Computed values

## O vacancy in freestanding monolayer BiOCl
rev-vdW-DF2 results
remark: such values missed their lab check
trap level E<sub>t</sub> − E<sub>v</sub> (2+/0): 1.83 eV
trap depth E<sub>c</sub> − E<sub>t</sub> (2+/0): 0.92 eV
(+2/0) charge transition level relative to the vacuum level: -5.83 eV
trap level E<sub>t</sub> − E<sub>v</sub> (0/2-): 3.08 eV
trap depth E<sub>c</sub> − E<sub>t</sub> (0/2-): -0.32 eV
(0/-2) charge transition level relative to the vacuum level: -4.58 eV

## an α-In2Se3-type monolayer of In2Se3, at +2% biaxial strain, relaxed from a polar start, fourfold metal below and sixfold above
r²SCAN+rVV10 results
remark: not checked against measurements
calculated bandgap energy: 1.11 eV

## a-Ga<sub>2</sub>O<sub>3</sub> with interstitial O, at a site where it relaxes in charge state 0 to a peroxide ion, with O–Ga bonds of 1.97 and 1.98 Å on one O and 1.94 and 1.95 Å on the other
HSE06 (relaxed in HSE06) results
remark: a learned potential made the glass; not checked against measurements, and a related check on crystals missed; one site in one model
defect correlation energy U_eff: -0.60 eV

## a-InGaZnO (In:Ga:Zn = 1:2:1), Zn atom (bonded to 5 O; 3.94 Å from the defect) at interstitial H (charge -1; as a hydroxyl; nearest metals Zn at 2.4 Å, Ga at 2.5 Å, Zn at 2.6 Å, Ga at 2.7 Å and Zn at 2.7 Å)
DFT (r2SCAN) results
remark: not checked against measurements; a learned potential made the glass; it may ionize in a larger cell; metals trap two of the electrons, and in HSE06 such forms are almost never as stable as charge +1; without the cell's charged background, about 0.2 eV higher per unit of positive charge; with the core hole its sign may differ
ΔE<sub>B</sub>(Zn 1s, initial state) with respect to the pristine-film Zn average: -0.34 eV
ΔE<sub>B</sub>(Zn 1s, initial state) with respect to the same site in the defect-free cell: 0.01 eV

## N on O's site in amorphous In-Ga-Zn oxide (In:Ga:Zn = 5:1:6), at an O site originally bonded to Zn at 1.99 Å, In at 2.05 Å, Zn at 2.12 Å, In at 2.31 Å
DFT (r2SCAN) results
remark: a learned potential made the glass; not checked against measurements, and a related check on crystals missed; a single hole may be bound too weakly; one site in one model; the holes would rather be in the valence band
trap depth E<sub>c</sub> − E<sub>t</sub> (+/0): 1.12 eV
trap level E<sub>t</sub> − E<sub>v</sub> (+/0): -0.02 eV

## a Ga dangling bond (backed by three N) near the interface of SiO2 on the polar faces of Al0.25Ga0.75N, 0.6 Å into the Al0.25Ga0.75N from interface 1, the metal face, (0001), of Al0.25Ga0.75N against SiO2, total charge 0, reaction: Ga• + H2O → Ga-OH + H
r²SCAN+rVV10 results
remark: one path at one site in one model; the released atom ends up bonded, not free; may include a change elsewhere in the stack; the reactants have a lower arrangement; the products have a lower arrangement; not checked against measurements
ΔE = E<sub>final</sub> − E<sub>initial</sub>: 1.52 eV

## one Bi atom on free-standing monolayer 1H-WSe2 with one W vacancy, where it lands from above
r²SCAN+rVV10 results
remark: this method missed its lab check
z coordinate relative to the sheet's mid-plane: 2.84 angstrom

## Mn at the Σ9 symmetric tilt boundary with GB plane (114) and tilt axis [1-10] in bcc Mo, X_Mo substitutional at the GB, distance to GB plane 1.5 Å, one X atom per 0.84 nm²
DFT (r2SCAN) results
remark: this method missed its lab check
energy change on moving the solute from a substitutional site in bulk Mo to the segregation site: -0.14 eV